Simulation summary

Q: What does HISS give for H at an interstitial site complexed with a substitutional Sn impurity at the Si site in α-quartz SiO$_2$ in No. 154 (net spin 1 μB at charge 0 and 0 μB at charge -1) (remark: it has rearranged away from the named sites; the carrier changes its orbital on the way; from an extrapolated curve; such barriers missed their lab check, and real ones can be far lower)?
A: The classical capture barrier from the configuration-coordinate curves (electron capture at charge 0) is 1.36 eV.

Task: estimate the DFT (r2SCAN) result for a substitutional Mg impurity at the Ga site complexed with antisite Ga on the As sublattice in ZB GaAs (charge -1) (remark: such values missed their lab check; one k-point can split like atoms by about 0.3 eV).
Answer: initial-state As 3d binding-energy shift from the perfect crystal (mean over 3 atoms 3.3 Å from the defect's centre) -0.58 eV and initial-state As 3d binding-energy shift from the perfect crystal (mean over 3 atoms 4.9 Å from the defect's centre) -0.18 eV

Task: estimate the r2SCAN+rVV10 result for TaCl$_5$ on bare, buckled-dimer Si$_{0.5}$Ge$_{0.5}$(100) with p(2×2) periodicity (coverage 0.82 per nm², intact) (remark: partly dissociated, with a bond stretched by over 18%; one random arrangement of the alloy).
Answer: shortest bond from adsorbate Ta to surface Ge 2.73 Å, shortest bond from adsorbate Cl to surface Si 2.19 Å and largest change in Ta-Cl bond length on adsorption 0.522 Å

Task: estimate the r2SCAN+rVV10 result for the reaction B(CH3)3(g) → B(CH3)2* + CH3* (dissociative adsorption; B(CH3)2 goes to the C atom and CH3 to the Si atom) at an atom of a step's edge and the lower terrace's nearest (bare C and bare Si) on 4H-polytype SiC, (0001) surface with bilayer steps, remaining dangling bonds terminated by H (2.62 nm² cell).
Answer: length of the new B-C bond in the product 1.62 Å and length of the new C-Si bond in the product 1.87 Å

Task: estimate the DFT (r2SCAN) result for an O atom (neighbours Ga at 1.82 Å (which has 5 O), Zn at 1.90 Å (4 O), In at 2.12 Å (6 O); 4.23 Å from the defect) at an O vacancy holding one H (charge 0; as H on metal; the missing O was bonded to 3 Ga and 1 Zn; nearest metals Ga at 1.7 Å, Ga at 1.9 Å, Ga at 2.5 Å, Zn at 2.7 Å and Ga at 3.6 Å) in amorphous In-Ga-Zn oxide (In:Ga:Zn = 1:4:1) (remark: a learned potential made the glass; it may ionize in a larger cell; this form is never the stable one in HSE06).
Answer: net s spin on the atom (in its PAW sphere) 0.009 electrons and net p spin on the atom (in its PAW sphere) 0.047 electrons

Q: What does RPBE//r2SCAN+rVV10 give for the etch reaction YF3(s) + CO(g) → YF3(CO)(g) of bulk YF3 in Pnma (remark: only r2SCAN+rVV10 has a lab check's verdict)?
A: The overall reaction energy per atom removed is 2.22 eV.

Task: estimate the DFT (r2SCAN) result for diffusion of the interstitial Cu along the (11-22) twin boundary in WC-type TaN (remark: not checked against measurements).
Answer: migration barrier (along [1-100]) 2.82 eV and migration barrier (along [11-2-3]) 0.51 eV

Task: estimate the rev-vdW-DF2 result for the band of the symmetric N-H stretch of NH2 bonded to Si (2 modes per cell) at the reacting site before the step N-H* + SiMe3(NMe2) → N-SiMe3* + HNMe2 on amorphous Si3N4 with 4.3 NH2 and 4.3 NH per nm² (1.2 nm² cell) (remark: not checked against measurements; one small patch, and a learned potential made the glass).
Answer: infrared intensity (per cell, field normal to the surface) 4.1 km/mol

Task: estimate the LAK on r2SCAN geometries result for a Ga atom (bonded to 4 O; 3.26 Å from the defect) at an O vacancy holding one H (charge -1; as H on metal; the missing O was bonded to 1 In, 2 Ga and 1 Zn; nearest metals Zn at 1.9 Å, Ga at 1.9 Å, In at 2.5 Å, Ga at 2.9 Å and Ga at 3.1 Å) in InGaZnO$_4$ in the amorphous phase (remark: such values missed their lab check; a learned potential made the glass; it may ionize in a larger cell; metals trap two of the electrons, and in HSE06 such forms are almost never as stable as charge +1; includes a lasting rearrangement of the glass; the sign means little, as η is near 1).
Answer: quadrupole coupling C_Q of ⁷¹Ga -8.2 MHz

Task: estimate the RPBE on r2SCAN geometries result for Zn diffusing by the vacancy mechanism in Al1 C1 V2 in No. 194 (on Al's site, paired with a vacancy of Al) (remark: the same calculation in r2SCAN missed its lab check; diffusion in real samples may be far faster).
Answer: activation energy of diffusion with equilibrium vacancies (against bulk Al) 3.44 eV

Q: What does HISS give for a vacant oxygen site near the boundary between amorphous Al$_2$O$_3$ and the ($\bar{2}$01) face of β-phase Ga$_2$O$_3$ (3.3 Å into the β-Ga2O3 from interface 1, at a site bonded to 3 Ga) (remark: one site in one model; the same calculation in HSE06 missed its lab check)?
A: The effective correlation energy U (charge +1) is -0.32 eV.

Q: What does PBEsol ΔSCF on r2SCAN+rVV10 geometries give for a Cl atom (bonded to Hf of the surface) of reacted HCl (split into Cl (on Hf) and H (on O)) on non-crystalline HfO$_2$ carrying 6.7 fluorine atoms per nm² of surface (coverage 0.84 per nm²) (remark: not checked against measurements; one small patch, and a learned potential made the glass; the surface is metastable, as it has a lower form; other products may be lower)?
A: The core-level Cl 2p3/2 binding-energy shift (relative to Cl bonded to H in gaseous HCl) is -4.00 eV.